Simulation summary

VO2(ClO2) (space group P21) by DFT-HSE06 => calculated smallest direct band-gap energy Eg,dir 2.76 eV
potassium titanium molybdenum oxide (K2TiMoO6) (space group No. 160) by DFT-HSE06 => calculated smallest direct band-gap energy Eg,dir 3.23 eV
LiNbI2Cl6 (space group No. 10) by DFT-HSE06 => calculated smallest direct band-gap energy Eg,dir 1.64 eV
sodium platinum iodide (Na2PtI6) (space group No. 162) by r2SCAN+rVV10 => calculated smallest direct band-gap energy Eg,dir 1.53 eV
Al2GeSiS2 (space group No. 11) by DFT-HSE06 => calculated smallest direct band-gap energy Eg,dir 1.19 eV, calculated density 2.59 g/cc, signed distance to the hull of all other phases (positive above) 53 meV per atom
CsTa2O5(OH) (space group No. 9) by DFT-HSE06 => calculated smallest direct band-gap energy Eg,dir 5.39 eV, calculated band gap including spin-orbit coupling 5.13 eV
Li2ZnF4 (space group I-42m) by DFT-HSE06 => calculated smallest direct band-gap energy Eg,dir 7.48 eV
CaPb2TeO6 (space group No. 14) by r2SCAN+rVV10 => calculated smallest direct band-gap energy Eg,dir 3.40 eV
potassium magnesium rhodium fluoride (KMgRhF6) (space group No. 216) by DFT-HSE06 => calculated smallest direct band-gap energy Eg,dir 4.07 eV
sodium holmium titanium oxide (NaHoTi2O6) (space group No. 57) by DFT-HSE06 (remark: 4f levels left out) => calculated smallest direct band-gap energy Eg,dir 4.56 eV
AsTeI (space group No. 156) by DFT-HSE06 => calculated smallest direct band-gap energy Eg,dir 1.55 eV
calcium aluminum vanadium oxide (Ca2AlVO6) (space group No. 12) by DFT-HSE06 => calculated smallest direct band-gap energy Eg,dir 2.80 eV